Calculated properties

Q: What does r2SCAN give for Sr$_2$RhH$_6$ in No. 225 (element: H)?
A: The E$_b$ of the most loosely bound H atom is 0.54 eV, the effective volume of the most weakly bound H atom is -0.7 Å³ and the change in total magnetic moment of the cell on removing one H atom is 0.00 Bohr magnetons.